Compound  Symmetry  System  Method  Result
ZrN  Fm-3m  C randomly substituted for N, N-site fraction 24%, overall site fraction 12.0/100  GGA-PBEsol  density 7.22 g/cm³; volume change from the perfect crystal with as many sites (uncertain by 0.5 points or more) 2.0 %
gadolinium-doped tetragonal ZrO2 (space group P42/nmc) with Gd on 12.5% of its cation sites and compensating vacancies on 3.12% of its O sites  -  in-plane cell vectors of the polar phase's (001) plane scaled by -2% biaxial strain, own orientation of lowest energy, one special quasi-random Zr28Gd4O62 cell  r²SCAN+rVV10  density 6.419 g/cm³; effective polar phonon frequency 246 cm-1